formula & case & functional & remark & result \\
\hline
Si(100)-(2×1), with one H on each dimer atom & etch step (*Si)2(*SiH)Si(NH2) + H2O(g) → (*Si)2Si(NH2)(OH) + *SiH2 (H2O breaking the Si-Si dimer bond), 1.18 nm² cell & r2SCAN+rVV10 & not checked against measurements & reactant adsorption energy (negative if bound) -0.36 eV; energy of reaction (infinitely separated reactants to product) -1.04 eV \\
NH$_{2}$-covered α-cristobalite SiO$_{2}$(101) (coverage 4.9 nm⁻²) & reaction N-H* + SiH3(NiPr2) → N-SiH3* + HNiPr2 (first ligand exchange), 1.63 nm² surface cell & HSE06-D3(BJ)//r2SCAN+rVV10 & not checked against measurements; the surface is metastable, as it has a lower form & reactant adsorption energy (negative if bound) -0.69 eV; E(separated products) − E(separated reactants) -0.41 eV; energy change on going from infinitely separated reactants to surface-bound products, before any desorb -0.67 eV; ΔE for desorption of the volatile product 0.26 eV \\
bare rutile TiO2(110) & etch step F2(g) → F (on 1 O) + F (on 1 Ti) (F2 breaking its F-F bond), 1.15 nm² cell & rev-vdW-DF2//r2SCAN+rVV10 & not checked against measurements; sensitive to the slab's thickness & adsorption energy before reaction (negative if bound) -0.21 eV; product energy with respect to the separated reactants -2.50 eV \\
clean Ge(111)-2×2 with adatoms & reaction PH3(g) → PH2* + H* (dissociative adsorption; PH2 goes to the Ge rest atom and H to the Ge adatom) at an adatom and the nearest rest atom (bare Ge and bare Ge), 1.66 nm² cell & r2SCAN+rVV10 & not checked against measurements & adsorption energy before reaction (negative if bound) -0.24 eV; E$_{rxn}$ (product vs. separated reactants) -0.95 eV \\
4H-SiC(000$\bar{1}$) with bilayer steps and an adsorbed H layer & reaction SiH3(g) + H* → SiH4(g) (abstraction by a radical) at a surface Si atom at a step's edge, surface cell area 2.62 nm² & ωB97M-V//r2SCAN+rVV10 with a CCSD(T) cluster correction & not checked against measurements & adsorption energy before reaction (negative if bound) -0.22 eV; energy of reaction between isolated reactants and isolated products -0.04 eV; reaction energy excluding product desorption (separated reactants to adsorbed products) -0.27 eV; energy cost of desorbing the gaseous product from the surface 0.24 eV \\
bare monoclinic HfO2(-111) & ligand transfer O* + BF3 → O-BF2* + F*, which hands F to a top Hf atom (originally bonded to 6 O), 1.31 nm² cell & RPBE//r2SCAN+rVV10 & not checked against measurements & adsorption energy before reaction (negative if bound) -1.23 eV; product energy with respect to the separated reactants -0.97 eV \\
Si0.5Ge0.5(100)-(2×1), with one H on each dimer atom & reaction Si-H* + SiH2Cl2 → Si-SiH2Cl* + HCl (ligand exchange on a hydrogen-ended surface), 1.22 nm² cell & ωB97M-V//r2SCAN+rVV10 & not checked against measurements; one random arrangement of the alloy & adsorption energy before reaction (negative if bound) -0.37 eV; energy of reaction between isolated reactants and isolated products 0.66 eV; reaction energy excluding product desorption (separated reactants to adsorbed products) 0.42 eV; energy cost of desorbing the gaseous product from the surface 0.24 eV \\
β-Si3N4(0001) with 6.0 NH2 and 6.0 NH per nm² & reaction N-H* + Hf(NEtMe)4 → N-Hf(NEtMe)3* + HNEtMe (first ligand exchange), 1.50 nm² cell & RPBE//r2SCAN+rVV10 & not checked against measurements & adsorption energy before reaction (negative if bound) 0.64 eV; energy of reaction between isolated reactants and isolated products 0.56 eV; reaction energy ΔE, separated reactants → separated products, at the most favorable site found 0.72 eV; reaction energy excluding product desorption (separated reactants to adsorbed products) 2.13 eV \\
hydroxylated α-Al2O3(1-102), with 4.1 terminal OH and 4.1 bridging OH per nm² & reaction O-H* + HfCl4 → O-HfCl3* + HCl (first ligand exchange), 1.22 nm² cell & ωB97M-V//r2SCAN+rVV10 & not checked against measurements & adsorption energy before reaction (negative if bound) -3.19 eV; energy of reaction between isolated reactants and isolated products -2.03 eV; reaction energy ΔE, separated reactants → separated products, at the most favorable site found -2.29 eV; reaction energy excluding product desorption (separated reactants to adsorbed products) -2.33 eV; energy cost of desorbing the gaseous product from the surface 0.30 eV \\
F-terminated wurtzite ZnO(10$\bar{1}$0) with 11.9 F/nm² & ligand transfer F* + BBr3 → Br* + BFBr2, which hands Br to a top Zn atom (originally bonded to 4 F and 1 O), surface unit cell of 1.34 nm² & HSE06-D3(BJ)//r2SCAN+rVV10 & not checked against measurements; the surface is metastable, as it has a lower form & adsorption energy before reaction (negative if bound) -1.30 eV; E$_{rxn}$, isolated reactants to isolated products -1.47 eV; E(adsorbed products) − E(separated reactants) -2.51 eV; desorption energy of the gaseous reaction product 1.05 eV \\
pristine Cu(111) surface & etch step HCl(g) → Cl (on 3 Cu) + H (on 3 Cu) (HCl breaking its H-Cl bond), surface unit cell of 0.88 nm² & rev-vdW-DF2//r2SCAN+rVV10 & not checked against measurements & adsorption energy before reaction (negative if bound) -0.17 eV; product energy with respect to the separated reactants -1.22 eV \\